DFT results

monoclinic GaAlNAs in #7 was studied in DFT (PBE) (remark: doubtful: the average over energy may be far from the value at the Fermi level itself, and can even change the other way), where its density of states within about 0.4 eV of the Fermi level equals 0.100 states/eV per atom.